the dissociative (e,2e) reaction of gas-phase RuO₂I leading to neutral RuO₂ and the I⁺ ion was studied in ωB97M-V//ωB97X-D3(BJ) (remark: not checked against measurements; includes a large, rough spin-orbit shift), where its 0 K thermochemical threshold energy equals 12.20 eV. Within harmonic transition-state theory on r²SCAN+rVV10//rev-vdW-DF2, the AlO dissociation step on Al-terminated RuAl(100) (AlO(a) → Al(a) + O(a)) (remark: the same calculation in rev-vdW-DF2 missed its lab check on barriers) is found to have a log10 of the forward rate coefficient in s⁻¹ at 200 °C of -2.2, a log10 of the forward rate coefficient in s⁻¹ at 300 °C of 0.4, a log10 of the forward rate coefficient in s⁻¹ at 400 °C of 2.2 and a log10 of the reverse rate constant in s⁻¹ at 300 °C, per site at unit coverages of 8.6.